Calculated properties

At the r²SCAN level, TiNbCu2Ge4 (P4mm) shows a formation enthalpy of -0.32 eV atom⁻¹.
According to r2SCAN+U+rVV10, Fr2MoCl6 (Fm-3m) has a net magnetic moment μ of 0.22 μB per atom.
According to r2SCAN+U, K2Fe2NpO6 (Cm) has a calculated E$_{g}$ (direct) of 1.55 eV and a calculated energy gap including spin-orbit interaction of 1.36 eV.
At the r²SCAN level, La$_{8}$Zn$_{2}$Ge (C2/m, monoclinic) (remark: metallic, and in good metals electrons carry most of the heat) shows a K/μ of 3.00, a v$_{l}$ of 2.77 km/s, a shear sound velocity of 1.33 km/s, an average sound velocity of 1.50 km/s, a Θ$_{D}$ of 142 K and a minimum lattice thermal conductivity κ$_{min}$ of 0.31 W m⁻¹ K⁻¹.
According to r2SCAN+rVV10, 1T-MnSe$_{2}$ (P$\bar{3}$m1, trigonal) has an intraband plasma frequency of 2.79 eV, a v$_{F}$,rms of 4.73 ×10⁵ m/s, an electrical resistivity times electron MFP of 31.3 ×10⁻¹⁶ Ω m², a lowest Drude plasma frequency of 2.75 eV, a max. plasma freq. of 2.88 eV and a resistivity × MFP along the best axis of 28.6 ×10⁻¹⁶ Ω m².
According to r²SCAN, Cs$_{2}$MgFe(CN)$_{6}$ (Fm$\bar{3}$m, cubic) has a C$_{11}$ of 120 GPa, a C$_{12}$ of 22.0 GPa and a C$_{44}$ of 7.5 GPa.
At the r²SCAN level, Zr$_{2}$SiAsS$_{2}$ (P$\bar{4}$m2, tetragonal) shows a calculated energy gap of 0.00 eV.
At the r²SCAN level, HfTi4S8 (R-3m) shows a NN Ti–S separation of 2.42 Å and a NN Hf–S separation of 2.51 Å.